First-principles data

cubic barium fluoride, initial symmetry C2/m by SCAN0 (remark: doubtful: it includes the strain energy of another functional's geometry) -> energy relative to the fluorite phase -0.06 meV/atom
calcium fluoride (Pnnm, no. 58) by HSE06 (remark: doubtful: it includes the strain energy of another functional's geometry) -> energy relative to the fluorite phase 48.91 meV/atom